First-principles data

Al8P7As (Cm), +2% biaxial strain in the (010) plane by PBE (remark: doubtful) → mean electron mass 0.20 m_e
RbBr (Fm$\bar{3}$m, #225), constrained to the KBr lattice by PBE → mean distance to the nearest neighbour 3.354 Å, mean distance from the Rb site to its 6 nearest neighbours 3.354 Å